DFT results

uncovered (110) face of tantalum, Cl atom (bonded to 3 Ta of the surface) of reacted AlMe2Cl (split into C2H5Al (on Ta), H (on Ta) and Cl (on Ta)), surface coverage 0.81 nm⁻² / r2SCAN ΔSCF on r2SCAN+rVV10 geometries (remark: its lab check passed, but had no case like this; other products may be lower) / Cl 2p3/2 binding energy (referenced to the Fermi level, calibrated to one measured line): 199.74 eV
bare β-Ga2O3(010), Cl atom (bonded to Ga of the surface) of reacted SiH2Cl2 (split into SiH2 (on O) and 2 × Cl (on Ga)), coverage 0.73 per nm² / r2SCAN ΔSCF on r2SCAN+rVV10 geometries (remark: its lab check passed, but had no case like this; the surface is metastable, as it has a lower form; other products may be lower) / binding energy Eb of the chlorine 2p3/2 level with respect to the vacuum level of the surface without adsorbates (calibrated to one measured line): 204.47 eV
clean hexagonal La2O3(0001), Cl atom (in Cl4Si2; bonded to Si; one of 2 alike) of reacted Si2Cl6 (split into Cl4Si2 (on La and O) and 2 × Cl (on La)), surface coverage 0.83 nm⁻² / r2SCAN ΔSCF on r2SCAN+rVV10 geometries (remark: its lab check passed, but had no case like this; other products may be lower; a little less sure, as it converged slowly) / binding energy Eb of the chlorine 2p3/2 level with respect to the vacuum level of the surface without adsorbates (calibrated to one measured line): 204.19 eV
uncovered (111) face of rhodium, Cl atom (in Cl4Ta; bonded to Ta, and to Rh of the surface; one of 3 alike) of the adsorbed product of the step TaCl5 → TaCl4* + Cl*, surface coverage 1.01 nm⁻² / PBEsol ΔSCF on r2SCAN+rVV10 geometries (remark: its lab check passed, but had no case like this; the product may have lower forms) / Cl 2p3/2 binding energy (referenced to the Fermi level, calibrated to one measured line): 198.62 eV
bare cubic TaN(100), distorted, Cl atom (in ClMoO2; bonded to Mo) of the adsorbed product of the step MoO2Cl2 → MoO2Cl* + Cl*, coverage 0.65 per nm² / r2SCAN ΔSCF on r2SCAN+rVV10 geometries (remark: its lab check passed, but had no case like this; the thin slab distorts; the surface is metastable, as it has a lower form; the program warned about the relaxation's electronic state; the slab is probably too thin, so it may be 0.4 eV off; the product may have lower forms) / Cl 2p3/2 binding energy (referenced to the Fermi level, calibrated to one measured line): 198.15 eV
fluorinated wurtzite ZnO(10-10) with 11.9 F per nm², Cl atom (in Cl2HSi; bonded to Si; Cl-Si 2.07 Å) of reacted SiHCl3 (split into Cl2HSi (on O) and Cl (on Zn)), surface coverage 0.75 nm⁻² / HSE06 ΔSCF on r2SCAN+rVV10 geometries (remark: its lab check passed, but had no case like this; the surface is metastable, as it has a lower form; other products may be lower) / binding energy Eb of the chlorine 2p3/2 level with respect to the vacuum level of the surface without adsorbates (calibrated to one measured line): 207.11 eV
HfO2(-111) (monoclinic, hydroxylated, 2.3 terminal OH nm⁻² + 2.3 bridging OH nm⁻²), Cl atom (bonded to Ga) of intact adsorbed GaCl3, surface coverage 0.76 nm⁻² / PBEsol ΔSCF on r2SCAN+rVV10 geometries (remark: its lab check passed, but had no case like this) / binding energy Eb of the chlorine 2p3/2 level with respect to the vacuum level of the surface without adsorbates (calibrated to one measured line): 204.01 eV
clean Si(100)-p(2×2) surface with asymmetric dimers, Cl atom (bonded to Si of the surface) of reacted MoO2Cl2 (split into ClMoO2 (on Si) and Cl (on Si)), surface coverage 0.85 nm⁻² / r2SCAN ΔSCF on r2SCAN+rVV10 geometries (remark: its lab check passed, but had no case like this; other products may be lower) / binding energy Eb of the chlorine 2p3/2 level with respect to the vacuum level of the surface without adsorbates (calibrated to one measured line): 204.11 eV
hydroxylated α-Al2O3(0001) (5.1 terminal OH/nm², 5.1 bridging OH/nm²), Cl atom (bonded to Al of the surface) of reacted SiMe3Cl (split into C3H9Si (on O) and Cl (on Al)), surface coverage 0.73 nm⁻² / PBEsol ΔSCF on r2SCAN+rVV10 geometries (remark: its lab check passed, but had no case like this; other products may be lower) / binding energy Eb of the chlorine 2p3/2 level with respect to the vacuum level of the surface without adsorbates (calibrated to one measured line): 204.95 eV
bare rutile TiO2(110), Cl atom (bonded to Ti of the surface) of reacted MoO2Cl2 (split into ClMoO2 (on O and Ti) and Cl (on Ti)), coverage 0.87 per nm² / PBEsol ΔSCF on r2SCAN+rVV10 geometries (remark: its lab check passed, but had no case like this; other products may be lower) / binding energy Eb of the chlorine 2p3/2 level with respect to the vacuum level of the surface without adsorbates (calibrated to one measured line): 203.90 eV
bare Cu(111), Cl atom (in AlCl2; bonded to Al, and to Cu of the surface) of the adsorbed product of the step AlCl3 → AlCl2* + Cl*, coverage 1.14 per nm² / r2SCAN ΔSCF on r2SCAN+rVV10 geometries (remark: its lab check passed, but had no case like this; the product may have lower forms) / Cl 2p3/2 binding energy (referenced to the Fermi level, calibrated to one measured line): 198.51 eV
uncovered (111) face of aluminum, Cl atom (bonded to Mo) of intact adsorbed MoCl5, surface coverage 0.91 nm⁻² / PBEsol ΔSCF on r2SCAN+rVV10 geometries (remark: its lab check passed, but had no case like this; may be in another magnetic state; a charge-transfer final state, so the main line may lie higher) / Cl 2p3/2 binding energy (referenced to the Fermi level, calibrated to one measured line): 196.91 eV
(10-10)-oriented β-Si3N4 with surface concentrations of 4.5 × 10¹⁴ NH2/cm² and 4.5 × 10¹⁴ NH/cm², Cl atom (bonded to Al; accepting 2 H bonds from N) of intact adsorbed AlMe2Cl, surface coverage 0.76 nm⁻² / r2SCAN ΔSCF on r2SCAN+rVV10 geometries (remark: its lab check passed, but had no case like this) / binding energy Eb of the chlorine 2p3/2 level with respect to the vacuum level of the surface without adsorbates (calibrated to one measured line): 203.19 eV
pristine AlN(10-10), Cl atom (bonded to Si, and to Al of the surface; one of 2 alike) of intact adsorbed Si2Cl6, surface coverage 1.08 nm⁻² / r2SCAN ΔSCF on r2SCAN+rVV10 geometries (remark: its lab check passed, but had no case like this; at best metastable, as a reacted form is lower) / binding energy Eb of the chlorine 2p3/2 level with respect to the vacuum level of the surface without adsorbates (calibrated to one measured line): 206.26 eV
bare Ir(111), Cl atom (bonded to P; one of 3 alike) of intact adsorbed PCl3, coverage 0.98 per nm² / r2SCAN ΔSCF on r2SCAN+rVV10 geometries (remark: its lab check passed, but had no case like this; at best metastable, as a reacted form is lower) / Cl 2p3/2 binding energy (referenced to the Fermi level, calibrated to one measured line): 199.21 eV